crystal, symmetry, system, method, remark, result
TaRh, -, "(001) film, about 11 Å thick ({0001} on the underlying hexagonal axes)", DFT-HSE06, -, density of states within about 0.2 eV of the Fermi level 0.581 states/eV per atom
CuFe₂Zr₃(110) surface, No. 123, 8.8 Å film, mBEEF, -, density of states within about 0.2 eV of the Fermi level 0.791 states/eV per atom
ordered Cd₀.₈Zn₀.₂Te, No. 82, -, Stillinger-Weber (force field), -, lowest optical phonon at the zone centre (negative if imaginary) 72.33 cm⁻¹
AcCsS₂(112̄0) surface, No. 160, 4.4 Å film, DFT-r2SCAN, -, surface energy 0.50 J/m²
Ti₅Te₄(101) surface, No. 87, 13.8 Å film, DFT-HSE06, -, work function 3.59 eV
AuBa₂N₂(010) surface, No. 15, 8.5 Å film, DFT-HSE06, doubtful: this k-mesh is coarse for a metal, ionization potential 1.93 eV
SnGe₂(100) surface, No. 119, "8.4 Å film, hydrogen-capped", DFT-HSE06, -, electron affinity 3.64 eV
MnZr₃Sc₃Sb₂, No. 189, -, DFT-PBEsol, doubtful: it relaxed to a cell whose proportions differ from the given one's by over 8%, density of states within about 0.4 eV of the Fermi level 1.102 states/eV per atom; spin polarisation near the Fermi level 2.62 %; largest spin moment on one atom 0.793 μB